Calculated properties

[r²SCAN] Ti2ZrMoC4 (space group No. 10): formation enthalpy = -0.77 eV atom⁻¹
[PET-MAD-S 1.6 (machine-learned potential)] PbVCSn (space group P3m1) (remark: doubtful: it includes the strain energy of another functional's geometry): formation enthalpy = 0.33 eV atom⁻¹